Simulation summary

[r2SCAN] YIrAl (space group Pnma): shear modulus = 40.5 GPa, Young's modulus = 110 GPa
[r2SCAN] CrVO4-type VPO4 (space group Cmcm): shear modulus = 70 GPa, Young's modulus = 175 GPa